Computed values

S4 Se2 Si3 [#43] by DFT-HSE06 -> calculated lowest direct bandgap 3.53 eV, calculated electronic band gap Eg with SOC included 3.53 eV
Mg1 P4 S1 Sc4 [#139] by DFT-r2SCAN -> density 3.20 g cm⁻³, E_hull (compound itself excluded from the hull) 31 meV/atom, E_coh 5.09 eV per atom, D(EF) 0.07 per eV per atom
(116) B12 Sc5 Ta2 surface [#71] by DFT-r2SCAN -> WF 3.92 eV
(112) Hg1 S1 surface [#15] by DFT-r2SCAN -> surface energy σ 0.19 J/m^2
Cs1 Ru1 Ta2 Te3 [#11] by DFT-r2SCAN -> transport spin polarisation Pt (negative for minority spin) 0.00 %, ħω_p (minimum over directions) 0.13 eV, maximum ωp along any direction with the r2SCAN meta-GGA 2.48 eV, ρ0λ 85.5 10⁻¹⁶ Ω m², minimum ρλ over the transport axes 28.9 10⁻¹⁶ Ω m², Fermi velocity (RMS average) 3.33 10⁵ m/s
Ni3C [R-3c] by anisotropic Eliashberg theory in r2SCAN -> Tc (anisotropic Eliashberg, r2SCAN, any SOC correction included) 0.2 K
Li1 P1 Ru1 [#129] by anisotropic Eliashberg theory in r2SCAN -> Tc (anisotropic Eliashberg, r2SCAN) 0.0 K
Ca3Fe5GaAs6 [P1] by DFT-r2SCAN -> V/N 19.1 A^3/atom